hydroxylated w-ZnO(10-10), 3.0 OH_t + 3.0 OH_b + 3.0 H2O per nm², C atom (in C9H24HfN3; bonded to 3 H and C; one of 3 alike) of the adsorbed product of the step O-H* + Hf(NEtMe)4 → O-Hf(NEtMe)3* + HNEtMe, surface coverage 0.75 nm⁻² by PBEsol ΔSCF on r²SCAN+rVV10 geometries (remark: its lab check passed, but had no case like this; the product may have lower forms) => core-level C 1s binding energy (from the vacuum level of the adsorbate-free surface, calibrated to one measured line) 289.06 eV
uncovered (110) face of molybdenum, C atom (in C14H20HfO; bonded to H, 2 C and Hf; one of 3 alike) of reacted Hf(MeCp)2Me(OMe) (rearranged), surface coverage 0.65 nm⁻² by r²SCAN ΔSCF on r²SCAN+rVV10 geometries (remark: its lab check passed, but had no case like this; other products may be lower) => core-level C 1s binding energy (from the Fermi level, calibrated to one measured line) 284.58 eV
siloxane-terminated α-quartz SiO2(0001) surface, C atom (bonded to 3 H and Al; one of 2 alike) of intact adsorbed AlMe2(OiPr), surface coverage 0.70 nm⁻² by r²SCAN ΔSCF on r²SCAN+rVV10 geometries (remark: its lab check passed, but had no case like this) => core-level C 1s binding energy (from the vacuum level of the adsorbate-free surface, calibrated to one measured line) 289.02 eV
bare θ-TaN(0001), ending in Ta, C atom (in C2H6Si; bonded to 3 H and Si, and to Ta of the surface) of reacted SiMe3Cl (split into C2H6Si (on Ta), CH3 (on Ta) and Cl (on Ta)), surface coverage 1.12 nm⁻² by PBEsol ΔSCF on r²SCAN+rVV10 geometries (remark: its lab check passed, but had no case like this; the surface is metastable, as it has a lower form; other products may be lower) => core-level C 1s binding energy (from the Fermi level, calibrated to one measured line) 283.91 eV
bare Rh(111), C atom (in CH2; bonded to 2 H, and to 3 Rh of the surface) of the adsorbed product of the step Me* → CH2* + H* (earlier: Me is adsorbed alone), coverage 1.01 per nm² by PBEsol ΔSCF on r²SCAN+rVV10 geometries (remark: the product may have lower forms) => core-level C 1s binding energy (from the Fermi level, calibrated to one measured line) 283.84 eV
Ru(0001) with one hcp-bound O atom per four top-layer Ru atoms (2×2 periodicity), C atom (in C4H11NSi; bonded to 3 H and C; 1.7 Å above the adsorbate-free surface's top heavy atom) of reacted SiH3(NEt2) (split into C4H11NSi (on O and Ru) and 2 × H (on Ru)), surface coverage 0.99 nm⁻² by PBEsol ΔSCF on r²SCAN+rVV10 geometries (remark: its lab check passed, but had no case like this; other products may be lower) => core-level C 1s binding energy (from the Fermi level, calibrated to one measured line) 284.42 eV
bare monoclinic ZrO2(-111), C atom (bonded to 3 H and C; one of 4 alike) of intact adsorbed Zr(NEtMe)4, coverage 0.75 per nm² by r²SCAN ΔSCF on r²SCAN+rVV10 geometries (remark: its lab check passed, but had no case like this) => core-level C 1s binding energy (from the vacuum level of the adsorbate-free surface, calibrated to one measured line) 289.73 eV
a-Al2O3 (7.2 OH/nm²), C atom (in C8H25N4Zr; bonded to 3 H and N; one of 8 alike) of reacted Zr(NMe2)4 (turned into C8H25N4Zr (with H from the slab, on O)), surface coverage 0.45 nm⁻² by PBEsol ΔSCF on r²SCAN+rVV10 geometries (remark: its lab check passed, but had no case like this; one small patch, and a learned potential made the glass; the surface is metastable, as it has a lower form; other products may be lower) => core-level C 1s binding energy (from the vacuum level of the adsorbate-free surface, calibrated to one measured line) 290.31 eV
pristine bixbyite-type In2O3(111), C atom (bonded to H, N and C; one of 2 alike) of intact adsorbed pyridine, surface coverage 0.56 nm⁻² by r²SCAN ΔSCF on r²SCAN+rVV10 geometries (remark: less sure, as electrons probably drifted into a level that the hole pulls down) => core-level C 1s binding energy (from the vacuum level of the adsorbate-free surface, calibrated to one measured line) 291.41 eV
uncovered (110) face of copper, C atom (in C3H9Si; bonded to 3 H and Si; one of 3 alike) of the adsorbed product of the step SiMe3(NMe2) → SiMe3* + NMe2*, surface coverage 0.93 nm⁻² by r²SCAN ΔSCF on r²SCAN+rVV10 geometries (remark: its lab check passed, but had no case like this; the product may have lower forms) => core-level C 1s binding energy (from the Fermi level, calibrated to one measured line) 283.75 eV
a-HfO2 (6.7 OH/nm²), C atom (in C9H17N2Zr; bonded to 3 H and N; C-N 1.46 Å; one of 3 alike) of the adsorbed product of the step O-H* + ZrCp(NMe2)3 → O-Zr(C5H5)(NMe2)2* + HNMe2, surface coverage 0.84 nm⁻² by PBEsol ΔSCF on r²SCAN+rVV10 geometries (remark: its lab check passed, but had no case like this; one small patch, and a learned potential made the glass; the product may have lower forms) => core-level C 1s binding energy (from the vacuum level of the adsorbate-free surface, calibrated to one measured line) 289.59 eV
uncovered (111) face of platinum, C atom (in C5MoO5; bonded to O and Mo) of reacted Mo(CO)6 (split into C5MoO5 (on Pt) and CO (on Pt)), surface coverage 0.94 nm⁻² by r²SCAN ΔSCF on r²SCAN+rVV10 geometries (remark: its lab check passed, but had no case like this; other products may be lower; a charge-transfer final state, so the main line may lie higher) => core-level C 1s binding energy (from the Fermi level, calibrated to one measured line) 285.82 eV
clean (110) surface of InAs, C atom (in C2H6In; bonded to 3 H and In; one of 2 alike) of the adsorbed product of the step InMe3 → InMe2* + Me*, surface coverage 0.64 nm⁻² by PBEsol ΔSCF on r²SCAN+rVV10 geometries (remark: its lab check passed, but had no case like this; the product may have lower forms) => core-level C 1s binding energy (from the vacuum level of the adsorbate-free surface, calibrated to one measured line) 288.54 eV
clean (010) surface of β-Ga2O3, C atom (in C4H10Al; bonded to 3 H and C; 2.2 Å above the adsorbate-free surface's top heavy atom) of reacted AlEt3 (split into C4H10Al (on Ga and O) and C2H5 (on Ga)), surface coverage 0.73 nm⁻² by HSE06 ΔSCF on r²SCAN+rVV10 geometries (remark: its lab check passed, but had no case like this; the surface is metastable, as it has a lower form; other products may be lower) => core-level C 1s binding energy (from the vacuum level of the adsorbate-free surface, calibrated to one measured line) 290.76 eV
monoclinic HfO2(010) sandwiched between W(110) electrodes with 5.6 additional O atoms/nm², added C atom (bonded to 3 W at 2.03 to 2.54 Å and 2 Hf at 2.23 to 2.36 Å; 1.5 Å outside the electrode's outer plane) at C on O's site (1.5 Å outside the electrode's outer plane) in a stack by PBEsol ΔSCF on r²SCAN geometries (remark: atoms' shifts narrowly missed their lab check; one small model of the interface; the oxide's binding energies are probably too high) => core-level C 1s binding energy (from the Fermi level, calibrated to one measured line) 282.67 eV
clean (0001) surface of β-Si3N4, C atom (bonded to 3 H and Pt; C-Pt 1.99 Å) of intact adsorbed Pt(MeCp)Me3, surface coverage 0.67 nm⁻² by HSE06 ΔSCF on r²SCAN+rVV10 geometries (remark: its lab check passed, but had no case like this; the surface is metastable, as it has a lower form; partly dissociated, with a bond stretched by over 18%; at best metastable, as a reacted form is lower) => core-level C 1s binding energy (from the vacuum level of the adsorbate-free surface, calibrated to one measured line) 290.98 eV